* Sr₉Sn₃O₂ (P3̄m1, no. 164), H in an interstitial position: a hydrogen-like model (on r2SCAN's band mass) (remark: a hydrogen-like estimate) donor ionization energy 0.00 eV, deepest defect transition level, from the nearer of the VBM and CBM 0.00 eV